DFT results

| Formula | Space group | System | Functional | Result |
|---|---|---|---|---|
| GePtS | #198 | - | HSE06 with spin-orbit coupling where it matters, at 300 K | HSE06 electron DOS mass 4.66 m_0 |
| Ag₃Ge₃P₆Sn₂ | #217 | carriers: electrons | HSE06 with spin-orbit coupling where it matters, at 300 K | HSE06 electron DOS mass 0.77 m_0 |
| PbPoSn₂Te₂ | #139 | - | HSE06 with spin-orbit coupling where it matters, at 300 K | HSE06 electron DOS mass 1.34 m_0 |
| TiS3 | P21/m | - | HSE06 with spin-orbit coupling where it matters, at 300 K | HSE06 electron DOS mass 1.12 m_0 |
| C₃Lu₄ | #220 | carriers: electrons | HSE06 with spin-orbit coupling where it matters, at 300 K | HSE06 electron DOS mass 0.69 m_0 |
| BaLiP | #194 | - | HSE06 with spin-orbit coupling where it matters, at 300 K | HSE06 electron DOS mass 1.27 m_0 |
| NaSbSe₂ | #15 | carriers: both | HSE06 with spin-orbit coupling where it matters, at 300 K | HSE06 electron DOS mass 1.27 m_0; hole density-of-states effective mass (HSE06) 0.31 m_0 |
| As₂GeSi | #8 | carriers: electrons | HSE06 with spin-orbit coupling where it matters, at 300 K | HSE06 electron DOS mass 0.82 m_0 |
| CoSbSe | #198 | carriers: both | HSE06 with spin-orbit coupling where it matters, at 300 K | HSE06 electron DOS mass 3.03 m_0; hole density-of-states effective mass (HSE06) 1.26 m_0 |
| Cd₅OS₄ | #119 | - | HSE06 with spin-orbit coupling where it matters, at 300 K | HSE06 electron DOS mass 0.17 m_0 |
| Ga₂HgSe₂Si₆ | #164 | - | HSE06 with spin-orbit coupling where it matters, at 300 K | HSE06 electron DOS mass 1.86 m_0 |
| MgCdZn2Te4 | I-42m | carriers: both | HSE06 with spin-orbit coupling where it matters, at 300 K | HSE06 electron DOS mass 0.14 m_0; hole density-of-states effective mass (HSE06) 0.60 m_0 |
| ClISn | #31 | carriers: electrons | HSE06 with spin-orbit coupling where it matters, at 300 K | HSE06 electron DOS mass 1.23 m_0 |
| indium(III) telluride | #8 | carriers: both | HSE06 with spin-orbit coupling where it matters, at 300 K | HSE06 electron DOS mass 0.50 m_0; hole density-of-states effective mass (HSE06) 1.86 m_0 |
| ZnSb2O4 | C2/m | - | HSE06 with spin-orbit coupling where it matters, at 300 K | HSE06 electron DOS mass 0.97 m_0 |
| HfS₄Sn₂ | #12 | - | HSE06 with spin-orbit coupling where it matters, at 300 K | HSE06 electron DOS mass 1.84 m_0 |